{"compound": "VWO5", "space_group": "P1", "method": "GGA-PBEsol", "net magnetic moment μ [μB/atom]": 0.12}
{"compound": "Fe2CoNi4", "space_group": "I4/mmm", "system": "(110) surface, 7.0 Å film", "method": "r²SCAN", "net magnetic moment μ [μB/atom]": 1.55}
{"compound": "MnCoSe2", "space_group": "P-4m2", "system": "free-standing 2D crystal, 4-layer slab", "method": "MVS", "net magnetic moment μ [μB/atom]": 1.60}
{"compound": "MnFe2Pt8", "space_group": "C2/m", "system": "(100) slab, t_film = 13.3 Å", "method": "r²SCAN+rVV10", "net magnetic moment μ [μB/atom]": 1.22}